Al(dmap)I2 adsorbed on Al/Cu-terminated θ-CuAl2(101), dmap: 1-dimethylamino-2-propoxide / detailed balance with unit sticking on rev-vdW-DF2 (remark: this method missed its lab check on binding energies; some starts fell apart, so it may be short-lived) / log10 of the desorption rate constant in s⁻¹ (200 °C): 3.1 / log10 of the desorption rate constant in s⁻¹ (300 °C): 5.8 / log10 of the desorption rate constant in s⁻¹ (400 °C): 7.6
the reaction MoOCl3* → MoCl3* + O* on Si-terminated Mo5Si3(110) / harmonic transition-state theory on r²SCAN+rVV10//rev-vdW-DF2 (remark: the same calculation in rev-vdW-DF2 missed its lab check on barriers; the barrier may be far too high, as the path may not begin at the reactant's lowest pose) / log10 of the backward rate constant in s⁻¹ (300 °C, per site at unit coverages): -4.1 / log10 of the reaction probability per collision from the gas (300 °C): 0.0
W at the Cu(111)/TaN(0001) coincidence interface with Ta-terminated WC-type TaN, 1 solute per 0.66 nm², 4:3 surface unit cell match, twist angle 30°, TaN strain -0.6% and -0.6% / r²SCAN (remark: not checked against measurements; an idealized interface, with no sites tried inside the TaN; the host has moments that may be an artifact; the conductor would break within itself first) / free-surface segregation energy from a substitutional site in bulk Cu (negative if bound) (solute on the TaN fracture surface): -0.36 eV
monolayer of WSe2, one impact of a neutral 25 eV H atom, incident along the normal, on a line that passes 0.51 Å from Se at the top and 1.48 Å from W 1.7 Å below the top, slab at 0 K, depths below the host's highest atom, negative above it / r²SCAN molecular dynamics (remark: the pseudopotentials make the closest collision's repulsion too low; one trajectory, not a mean) / gain in potential energy (at 6.2 fs): 0.63 eV / gain in potential energy (at 7.4 fs): 18.95 eV / gain in potential energy (at 7.7 fs): 23.42 eV / gain in potential energy (at 8.9 fs): 1.04 eV / gain in potential energy (at 10.8 fs): 0.03 eV / gain in potential energy (at 13.6 fs): 0.05 eV
HBr/Cu2O(111) (2.4 molecules nm⁻² adsorbed on the clean surface), simulation cell with a 1.24 nm² cross-section parallel to the surface / r²SCAN+rVV10 (remark: a rebuilt layer, which a real surface needn't reach) / mean Bader charge (added H bonded to 1 O): 0.61 e / mean H-O bond length (added H bonded to 1 O): 0.977 Å
vapor-phase oxidative addition (OA) step RhCl(PF3) + H2S → RhH(SH)Cl(PF3) / transition-state theory with Eckart tunneling on ωB97M-V//ωB97X-D3(BJ) (remark: this method missed its lab check on rates; in ωB97M-V at 300 °C it's limited by collisions, so only an upper bound; part of the path wasn't followed, so the barrier may be higher; needs a change of spin, so may be far slower; another path, which needs no crossing of spins, may set the rate; overstated, as the saddle lies below the reactants; may be far slower at low pressure) / log10 of the rate constant in cm³ molecule⁻¹ s⁻¹ (100 °C, singlet path, high-pressure limit): -9.4 / log10 of the rate constant in cm³ molecule⁻¹ s⁻¹ (200 °C, singlet path, high-pressure limit): -9.3 / log10 of the rate constant in cm³ molecule⁻¹ s⁻¹ (300 °C, singlet path, high-pressure limit): -9.3 / log10 of the rate constant in cm³ molecule⁻¹ s⁻¹ (400 °C, singlet path, high-pressure limit): -9.3
hydroxylated wz-ZnO(10-10) surface bearing 3.0 terminal and 3.0 bridging OH plus 3.0 H2O per nm², reaction O-H* + SiCl4 → O-SiCl3* + HCl (first ligand exchange), cell cross-section 1.34 nm² parallel to the surface / r²SCAN+rVV10 (remark: this method missed its lab check on barriers; a barrierless path may exist; a higher saddle may lie on the way; a lower path may exist; the saddle covers only part of the step) / activation barrier (from an intermediate): 1.87 eV / transition-state energy (relative to the separated reactants): 0.29 eV / reverse barrier (from an intermediate): 1.45 eV
amorphous HfO2 with 6.7 F per nm², F atom (bonded to Hf of the surface; one of 2 alike) of reacted NF3 (split into NO (with O from the slab, with no bond to the surface) and 3 × F (on Hf)), coverage 0.84 per nm² / r²SCAN ΔSCF on r²SCAN+rVV10 geometries (remark: not checked against measurements; one small patch, and a learned potential made the glass; the surface is metastable, as it has a lower form; other products may be lower) / core-level F 1s binding-energy shift (relative to F bonded to N in gaseous NF3): -4.81 eV / initial-state part of the F 1s shift (relative to F bonded to N in gaseous NF3): -2.65 eV / final-state (screening) part of the F 1s shift (relative to F bonded to N in gaseous NF3): -2.16 eV
zinc-blende GaAs (F-43m), interstitial N, charge +1, Cs symmetry, atom: the defect's N, with 1 Ga and 2 As as neighbours / r²SCAN (remark: the structure may be metastable in r2SCAN) / on-site force constant (stiffest axis, with all other atoms held): 22.2 eV/Å² / on-site force constant (middle axis, with all other atoms held): 19.0 eV/Å² / on-site force constant (softest axis, with all other atoms held): 2.34 eV/Å²
clean Si(100)-p(2×2) surface with asymmetric dimers, Cl atom (bonded to Si of the surface; one of 3 alike) of reacted NbCl5 (split into Cl2Nb (on Si) and 3 × Cl (on Si)), θ = 0.85 nm⁻² / r²SCAN ΔSCF on r²SCAN+rVV10 geometries (remark: not checked against measurements; other products may be lower) / core-level Cl 2p3/2 binding-energy shift (relative to Cl bonded to Nb in gaseous NbCl5, a mean over 5 such atoms): -1.92 eV / initial-state part of the Cl 2p3/2 shift (relative to Cl bonded to Nb in gaseous NbCl5, a mean over 5 such atoms): -0.55 eV / final-state (screening) part of the Cl 2p3/2 shift (relative to Cl bonded to Nb in gaseous NbCl5, a mean over 5 such atoms): -1.37 eV
amorphous oxide of In and Ga in the atomic ratio 1:5, O atom (bonded to 3 Ga; 2.85 Å from the defect) at interstitial H (charge -1; as a hydroxyl; nearest metals Ga at 2.2 Å, Ga at 2.4 Å, In at 2.7 Å, In at 3.0 Å and Ga at 3.2 Å) / r²SCAN (remark: such values missed their lab check; a learned potential made the glass; metals trap two of the electrons, and in HSE06 such forms are almost never as stable as charge +1; includes a lasting rearrangement of the glass) / quadrupole coupling C_Q of ¹⁷O: 4.75 MHz / field-gradient asymmetry η: 0.64
amorphous oxide of In and Zn in the atomic ratio 1:1, O atom (bonded to 2 In and 2 Zn; 3.74 Å from the defect) at an O vacancy with one H 2.3 Å away (charge -1; as H on metal; the missing O was bonded to 1 In and 3 Zn; the metals nearest to the vacant site are In at 1.5 Å, Zn at 1.7 Å, Zn at 1.9 Å, Zn at 2.4 Å and Zn at 3.4 Å) / LAK on r²SCAN geometries (remark: such values missed their lab check; a learned potential made the glass; it may ionize in a larger cell; metals trap two of the electrons, and in HSE06 such forms are almost never as stable as charge +1) / quadrupole coupling C_Q of ¹⁷O: 3.32 MHz
polar orthorhombic (Pca21) ZrO2 with Mg on 3.12% of the cation sites, compensating vacancies on 1.56% of the O sites and uncompensated vacancies on 3.12% of the O sites, stress-free, one quasi-random Zr31MgO61 cell / r²SCAN+rVV10 / effective coordination number of Mg: 5.7 / mean bond length of Mg: 2.123 Å / effective coordination number of Zr: 6.4 / mean bond length of Zr: 2.140 Å / effective coordination number of O: 3.4 / mean bond length of O: 2.140 Å
gaseous GaBr3, name: gallium tribromide / binary-encounter-Bethe (BEB) theory on G0W0 levels//ωB97X-D3(BJ) (remark: this method missed its lab check) / peak total electron-impact ionization cross section: 14.9 Å²
[MnBr(H2O)5]⁺ cation in water, geometry: octahedral, multiplicity: 6 / B3LYP-D4/C-PCM with no outer waters / highest harmonic wavenumber: 3833 cm-1
zinc-blende gallium(III) phosphide (F-43m), Cu on the Ga site (CuGa), charge 0, spin 1, about C3v symmetry, nucleus: P with 4 Ga at 2.36 to 2.37 Å, 5.98 Å from the atom with the most spin, mean of 3 alike / PBEsol on HSE06 geometries (remark: sensitive to the k-mesh; the isotropic part lacks core polarization; in a test radical the isotropic part was over 25% off the all-electron value) / isotropic ³¹P hyperfine coupling a: 5.43 MHz / axial ³¹P hyperfine coupling b (A∥ = a + 2b): 4.01 MHz
FeCl2(10-14), reaction Fe* + CH3CN(g) → Fe(CH3CN)* at a top Fe atom (originally bonded to 5 Cl), 1.50 nm² cell / r²SCAN+rVV10 (remark: not checked against measurements) / reaction energy of the ligand's uptake: -0.81 eV
amorphous oxide of Ga and Zn in the atomic ratio 1:1, O atom (of a hydroxyl; neighbours Ga at 1.88 Å (which has 5 O), Zn at 2.02 Å (4 O); H at 0.994 Å; 0.99 Å from the defect) at interstitial H (charge +1; as a hydroxyl; nearest metals Zn at 2.2 Å, Ga at 2.3 Å, Zn at 2.4 Å, Zn at 2.6 Å and Ga at 2.6 Å) / HSE06 ΔSCF on r²SCAN geometries (remark: a learned potential made the glass; without the cell's charged background, about 0.2 eV higher per unit of positive charge) / core-level O 1s binding-energy shift (relative to its element's mean in the defect-free film): 0.78 eV
reaction Ru(hfac)2(CO)2* → Ru(hfac)(CO)2* + hfac* on Ru(0001), hfac: hexafluoroacetylacetonate / rev-vdW-DF2 (remark: this method missed its lab check; the saddle is mainly another motion than the bond's breaking) / activation barrier from the adsorbed reactant: 1.09 eV / energy of the transition state relative to the gas-phase reactant: -2.26 eV
cubic rhodium aluminide (RhAl) (Pm-3m), helium trapped by the aluminum vacancy, He coordinated by 8 Rh and 6 Al / PBEsol on rescaled r²SCAN geometries (remark: not checked against measurements) / binding energy of interstitial He to the vacancy (positive if they attract, without zero-point energy): 3.73 eV / binding energy of interstitial He to the vacancy (positive if they attract, with zero-point energy from r2SCAN): 3.77 eV
OH-terminated amorphous Al2O3 (7.2 OH nm⁻²), C atom (in C16H41HfN4; bonded to 2 H, N and C; C-N 1.47 Å, C-C 1.53 Å) of reacted Hf(NEt2)4 (turned into C16H41HfN4 (with H from the slab, on O)), θ = 0.45 nm⁻² / HSE06 ΔSCF on r²SCAN+rVV10 geometries (remark: not checked against measurements; one small patch, and a learned potential made the glass; the surface is metastable, as it has a lower form; other products may be lower) / core-level C 1s binding-energy shift (relative to C bonded to 2 H, N and C in gaseous Hf(NEt2)4, a mean over 8 such atoms): -0.60 eV
wurtzite aluminum nitride, Si on the Al site next to an Al vacancy defect (SiAl–VAl), charge +1, spin 3/2, about C1 symmetry, nucleus: Si with 4 N at 1.70 to 1.79 Å, part of the defect, 5.02 Å from the atom with the most spin / HSE06 (remark: the ground state is unsure; the isotropic part lacks core polarization) / isotropic ²⁹Si hyperfine coupling a: 2.53 MHz / axial ²⁹Si hyperfine coupling b (A∥ = a + 2b): -0.16 MHz
ordered Hf0.5Zr0.5O2 (Pc), Rh on the Hf site (RhHf), polar orthorhombic phase, Hf and Zr in alternate (001) planes, charge -2, spin 1/2, about C1 symmetry, nucleus: Zr with 7 O at 1.96 to 2.29 Å, 3.49 Å from the atom with the most spin / PBEsol on HSE06 geometries / net spin on the atom (in its Voronoi cell): 0.007 electrons
bare β-Mo2N(001), ordered monolayer of the amine C18H39N (R-NH2 → RNH2*, R = octadecyl) / BEEF-vdW on rev-vdW-DF2 geometries (remark: not checked against measurements; r2SCAN+rVV10's magnetism here may be an artefact; the uncoated surface has a lower, rebuilt form; a small difference, which magnifies errors) / reaction energy per added molecule (on going from 3.69 to 5.54 per nm², negative if favourable): -1.0 eV
P21/c Hf0.5Zr0.5O2 with 3.12% of the cations replaced by Y and 3.12% by P, unstressed, disorder represented by a single Hf15Zr15YPO64 quasirandom cell / GGA-PBEsol (remark: not checked against measurements) / mean optical permittivity: 5.03
gas-phase formation of Hf(CH3O)3Cl and SiH2ClOCH3 from Hf(CH3O)4 and SiH2Cl2 via ligand exchange / transition-state theory with Eckart tunneling on r²SCAN-D4//ωB97X-D3(BJ) (remark: not checked against measurements; overstated, as the saddle lies below the reactants) / log10 of the rate constant in cm³ molecule⁻¹ s⁻¹ (100 °C, high-pressure limit): -12.1 / log10 of the rate constant in cm³ molecule⁻¹ s⁻¹ (200 °C, high-pressure limit): -12.7 / log10 of the rate constant in cm³ molecule⁻¹ s⁻¹ (300 °C, high-pressure limit): -13.1 / log10 of the rate constant in cm³ molecule⁻¹ s⁻¹ (400 °C, high-pressure limit): -13.3
amorphous In-Ga-Zn oxide (In:Ga:Zn = 2:1:2), Ga atom (bonded to 5 O; 3.66 Å from the defect) at an O vacancy (charge +2; the missing O was bonded to 2 In and 1 Zn; nearest metals In at 2.3 Å, Zn at 2.6 Å, Zn at 2.8 Å, In at 2.9 Å and Zn at 3.2 Å) / r²SCAN (remark: not checked against measurements; a learned potential made the glass; without the cell's charged background, about 0.2 eV higher per unit of positive charge; with the core hole its sign may differ) / initial-state Ga 1s binding-energy shift (relative to its element's mean in the defect-free film): 0.22 eV / initial-state Ga 1s binding-energy shift (relative to the same atom without the defect): 0.09 eV
cubic yttrium(III) oxide, Co on the Y site (CoY), lowest-energy structure taken separately for each charge / HSE06 (remark: the supercell may bias an open shell's anisotropy; not checked against measurements) / slope of the formation energy with tensile biaxial strain in the (001) plane (charge -2, Fermi level at the valence band top, minimum over orientations): -55 meV/% / slope of the formation energy with tensile biaxial strain in the (001) plane (charge -2, Fermi level at the valence band top, maximum over orientations): -25 meV/% / slope of the formation energy with tensile strain under uniaxial stress along [110] (charge -2, Fermi level at the valence band top, minimum over orientations): -45 meV/% / slope of the formation energy with tensile strain under uniaxial stress along [110] (charge -2, Fermi level at the valence band top, maximum over orientations): 14 meV/%
Si2H6 adsorbed on Co/Si-terminated CoSi(100) precovered with 2.6 acac per nm², 1.56 nm² cell, acac: acetylacetonate / rev-vdW-DF2 (remark: the surface itself rearranges; the layer rearranges into a higher form than its reference, and a lower one may exist; it may split as it lands) / shortest bond from adsorbate Si to surface Co: 2.25 Å / shortest bond from adsorbate Si to surface Si: 2.64 Å / shortest bond from adsorbate H to surface Si: 1.82 Å / shortest bond from adsorbate H to surface Co: 1.51 Å / longest Si-H bond length within the adsorbate: 1.86 Å / Si-Si bond length within the adsorbate: 2.40 Å
gas-phase ligand exchange Ti(N(CH3)2)3Cp + AlCl3 → Ti(N(CH3)2)3Cl + AlCpCl2 / transition-state theory with Eckart tunneling on r²SCAN-D4//ωB97X-D3(BJ) (remark: not checked against measurements; a lower saddle may exist; a far lower saddle may exist; the pair may be trapped as a complex; another path may be far faster) / log10 of the rate constant in cm³ molecule⁻¹ s⁻¹ (100 °C, high-pressure limit): -14.7 / log10 of the rate constant in cm³ molecule⁻¹ s⁻¹ (200 °C, high-pressure limit): -14.9 / log10 of the rate constant in cm³ molecule⁻¹ s⁻¹ (300 °C, high-pressure limit): -15.1 / log10 of the rate constant in cm³ molecule⁻¹ s⁻¹ (400 °C, high-pressure limit): -15.2
wet-chemical oxidation of the Si-H bond in a Si(SiH3)3-H cluster representing silicon by aqueous HO2⁻, no additional explicit water molecules, 1 M etchant, stepwise oxidation / B3LYP-D4/C-PCM (remark: this method missed its lab check; B3LYP-D4 and ωB97M-V disagree, so the saddle may be misplaced; with so few waters the barrier may be far off) / Gibbs energy rise at 25 °C (between the two points that set ωB97M-V's barrier): 42.9 kJ/mol
single CH4 on free-standing 1L 1H-MoS2 (one molecule) with a one-ring hole of three Mo and three S columns, chemisorbed / r²SCAN+rVV10 (remark: one such state, which may not be the lowest) / distance of its centre of mass from the sheet's mid-plane: 0.04 Å / lateral distance of its centre of mass from the defect's centre: 1.14 Å / Bader charge of the molecule: 0.02 e / shortest distance from the molecule's C to the sheet's Mo: 2.51 Å / shortest distance from the molecule's H to the sheet's Mo: 2.16 Å / longest C-H bond length in the molecule: 1.115 Å